Calculated properties

glassy InGaZnO₄, O atom (bonded to 2 In and 2 Zn; 3.58 Å from the defect) at an O vacancy (charge 0; the missing O was bonded to 2 Ga and 2 Zn; nearest metals Ga at 1.4 Å, Zn at 1.6 Å, Zn at 2.3 Å, Ga at 2.4 Å and Zn at 3.5 Å) by r²SCAN (remark: such values missed their lab check; a learned potential made the glass; the sign means little, as η is near 1) => quadrupole coupling C_Q of ¹⁷O -0.87 MHz, field-gradient asymmetry η 0.98